DFT results

amorphous form of InGaZnO$_{4}$, In atom (neighbours O at 2.09, 2.12, 2.14, 2.24, 2.28 and 2.60 Å; nearest metal Zn at 3.12 Å), quenched, defect-free, sample ID 2; LAK ΔSCF on r2SCAN geometries (remark: not checked against measurements; a learned potential made the glass); indium 3d core-level binding energy minus its mean value in the film without defects -0.23 eV